formula, symmetry, system, functional, remark, result
alpha-Al2O3, R-3c, "Ag on Al's site, charge -2, Ag relaxed off the site, no free-carrier scattering, 1e20 defects/cm³", PBEsol (partly with r²SCAN force constants) + T-matrix and Boltzmann transport, the same calculation in r2SCAN missed its lab check on dopants that give free carriers; the defect's scattering is probably a little low, average inverse phonon lifetime due to defects at 2 THz 7.0 ns⁻¹; average inverse phonon lifetime due to defects at 3 THz 67 ns⁻¹; average inverse phonon lifetime due to defects at 4 THz 270 ns⁻¹; average inverse phonon lifetime due to defects at 6 THz 110 ns⁻¹; average inverse phonon lifetime due to defects at 8 THz 160 ns⁻¹; average inverse phonon lifetime due to defects at 12 THz 220 ns⁻¹
4H-silicon carbide, -, "antimony incorporated on the silicon sublattice (SbSi), polytype 4H, site Si_h, q = +1, N_def = 1E20 cm^-3, carrier scattering excluded", HSE06 (partly with r²SCAN force constants) + T-matrix and Boltzmann transport, "the same calculation in r2SCAN missed its lab check on dopants that give free carriers; the defect's scattering is probably a little low; from a small supercell, whose images affect the defect strongly", average inverse phonon lifetime due to defects at 2 THz 1.1 ns⁻¹; average inverse phonon lifetime due to defects at 3 THz 9.9 ns⁻¹; average inverse phonon lifetime due to defects at 4 THz 92 ns⁻¹; average inverse phonon lifetime due to defects at 6 THz 240 ns⁻¹; average inverse phonon lifetime due to defects at 8 THz 75 ns⁻¹; average inverse phonon lifetime due to defects at 12 THz 66 ns⁻¹
cubic diamond (carbon), -, "substitutional nitrogen (NC), [defect] = 1×10²⁰ cm⁻³, q = -1, ignoring scattering from mobile carriers", r²SCAN + T-matrix and Boltzmann transport, this method missed its lab check on dopants that give free carriers, average inverse phonon lifetime due to defects at 4 THz 0.21 ns⁻¹; average inverse phonon lifetime due to defects at 6 THz 1.2 ns⁻¹; average inverse phonon lifetime due to defects at 8 THz 4.7 ns⁻¹; average inverse phonon lifetime due to defects at 12 THz 48 ns⁻¹; average inverse phonon lifetime due to defects at 16 THz 130 ns⁻¹; average inverse phonon lifetime due to defects at 24 THz 68 ns⁻¹
cubic gallium phosphide, -, "chlorine incorporated on the phosphorus sublattice (ClP), [defect] = 1×10²⁰ cm⁻³, q = +2, ignoring scattering from mobile carriers", r²SCAN + T-matrix and Boltzmann transport, this method missed its lab check on dopants that give free carriers; the defect's scattering is probably a little low, average inverse phonon lifetime due to defects at 0.5 THz 0.027 ns⁻¹; average inverse phonon lifetime due to defects at 1 THz 0.55 ns⁻¹; average inverse phonon lifetime due to defects at 1.5 THz 4.7 ns⁻¹; average inverse phonon lifetime due to defects at 2 THz 48 ns⁻¹; average inverse phonon lifetime due to defects at 3 THz 45 ns⁻¹
diamond-cubic germanium, -, "interstitial hydrogen (H_i), [defect] = 1×10²⁰ cm⁻³, q = -1, ignoring scattering from mobile carriers", PBEsol (partly with r²SCAN force constants) + T-matrix and Boltzmann transport, "the same calculation in r2SCAN missed its lab check on dopants that give free carriers; from a small supercell, whose images affect the defect strongly; the host's gap nearly or wholly closes in this functional; sensitive to a small gap between the defect's levels", average inverse phonon lifetime due to defects at 0.5 THz 0.025 ns⁻¹; average inverse phonon lifetime due to defects at 1 THz 0.56 ns⁻¹; average inverse phonon lifetime due to defects at 1.5 THz 15 ns⁻¹; average inverse phonon lifetime due to defects at 2 THz 50 ns⁻¹; average inverse phonon lifetime due to defects at 3 THz 30 ns⁻¹; average inverse phonon lifetime due to defects at 4 THz 36 ns⁻¹
zinc-blende boron phosphide, -, "chromium incorporated on the boron sublattice (CrB), defect conc. 1E20/cm3, q = +1, 2 unpaired e⁻, excl. free-carrier scattering", HSE06 (partly with r²SCAN force constants) + T-matrix and Boltzmann transport, "the same calculation in r2SCAN missed its lab check on dopants that give free carriers; leaves out scattering by the defect's spin or reorientation; from a small supercell, whose images affect the defect strongly", average inverse phonon lifetime due to defects at 1.5 THz 0.27 ns⁻¹; average inverse phonon lifetime due to defects at 2 THz 1.0 ns⁻¹; average inverse phonon lifetime due to defects at 3 THz 18 ns⁻¹; average inverse phonon lifetime due to defects at 4 THz 430 ns⁻¹; average inverse phonon lifetime due to defects at 6 THz 98 ns⁻¹; average inverse phonon lifetime due to defects at 8 THz 160 ns⁻¹
ZnInGaO4, R3m, "V on Zn's site, ordered model, charge +3, no free-carrier scattering, 1e20 defects/cm³", PBEsol (partly with r²SCAN force constants) + T-matrix and Boltzmann transport, "the same calculation in r2SCAN missed its lab check on dopants that give free carriers; the defect's scattering is probably a little low; the real, disordered material conducts heat much less well", average inverse phonon lifetime due to defects at 0.5 THz 0.097 ns⁻¹; average inverse phonon lifetime due to defects at 1 THz 1.7 ns⁻¹; average inverse phonon lifetime due to defects at 1.5 THz 12 ns⁻¹; average inverse phonon lifetime due to defects at 2 THz 140 ns⁻¹; average inverse phonon lifetime due to defects at 3 THz 76 ns⁻¹; average inverse phonon lifetime due to defects at 4 THz 110 ns⁻¹
zinc-blende indium phosphide, F-43m, "iron incorporated on the indium sublattice (FeIn), 1×10^20 uncharged defects per cm³, each with 5 unpaired electrons", HSE06 (partly with r²SCAN force constants) + T-matrix and Boltzmann transport, the same calculation in r2SCAN missed its lab check; leaves out scattering by the defect's spin or reorientation, average inverse phonon lifetime due to defects at 0.5 THz 0.023 ns⁻¹; average inverse phonon lifetime due to defects at 1 THz 0.47 ns⁻¹; average inverse phonon lifetime due to defects at 1.5 THz 3.3 ns⁻¹; average inverse phonon lifetime due to defects at 2 THz 17 ns⁻¹; average inverse phonon lifetime due to defects at 3 THz 68 ns⁻¹
zinc-blende gallium arsenide, -, "oxygen incorporated on the arsenic sublattice (OAs), defect charge -1, O in a relaxed off-site position, scattering by free carriers excluded, 1e20 defects per cm³", PBEsol (partly with r²SCAN force constants) + T-matrix and Boltzmann transport, "the same calculation in r2SCAN missed its lab check on dopants that give free carriers; the defect's scattering is probably a little low; from a small supercell, whose images affect the defect strongly; rough, as an atom is too loosely held to be harmonic", average inverse phonon lifetime due to defects at 0.5 THz 64 ns⁻¹; average inverse phonon lifetime due to defects at 1 THz 22 ns⁻¹; average inverse phonon lifetime due to defects at 1.5 THz 22 ns⁻¹; average inverse phonon lifetime due to defects at 2 THz 57 ns⁻¹; average inverse phonon lifetime due to defects at 3 THz 85 ns⁻¹; average inverse phonon lifetime due to defects at 4 THz 100 ns⁻¹
c-indium oxide, -, "nitrogen incorporated on the oxygen sublattice (NO), 1 × 10²⁰ cm⁻³ neutral defects, each with 1 unpaired spin", PBEsol (partly with r²SCAN force constants) + T-matrix and Boltzmann transport, the same calculation in r2SCAN missed its lab check; leaves out scattering by the defect's spin or reorientation, average inverse phonon lifetime due to defects at 0.5 THz 0.025 ns⁻¹; average inverse phonon lifetime due to defects at 1 THz 0.43 ns⁻¹; average inverse phonon lifetime due to defects at 1.5 THz 2.5 ns⁻¹; average inverse phonon lifetime due to defects at 2 THz 9.7 ns⁻¹; average inverse phonon lifetime due to defects at 3 THz 19 ns⁻¹; average inverse phonon lifetime due to defects at 4 THz 17 ns⁻¹
diamond cubic silicon, -, "substitutional gallium (GaSi), [defect] = 1×10²⁰ cm⁻³, q = -1, ignoring scattering from mobile carriers", PBEsol (partly with r²SCAN force constants) + T-matrix and Boltzmann transport, the same calculation in r2SCAN missed its lab check on dopants that give free carriers, average inverse phonon lifetime due to defects at 1 THz 0.099 ns⁻¹; average inverse phonon lifetime due to defects at 1.5 THz 0.71 ns⁻¹; average inverse phonon lifetime due to defects at 2 THz 4.4 ns⁻¹; average inverse phonon lifetime due to defects at 3 THz 160 ns⁻¹; average inverse phonon lifetime due to defects at 4 THz 65 ns⁻¹; average inverse phonon lifetime due to defects at 6 THz 57 ns⁻¹
w-aluminum nitride, -, "phosphorus incorporated on the nitrogen sublattice (PN), 1 × 10²⁰ neutral defects per cubic centimeter", HSE06 (partly with r²SCAN force constants) + T-matrix and Boltzmann transport, the same calculation in r2SCAN missed its lab check, average inverse phonon lifetime due to defects at 2 THz 0.32 ns⁻¹; average inverse phonon lifetime due to defects at 3 THz 2.4 ns⁻¹; average inverse phonon lifetime due to defects at 4 THz 15 ns⁻¹; average inverse phonon lifetime due to defects at 6 THz 190 ns⁻¹; average inverse phonon lifetime due to defects at 8 THz 98 ns⁻¹; average inverse phonon lifetime due to defects at 12 THz 78 ns⁻¹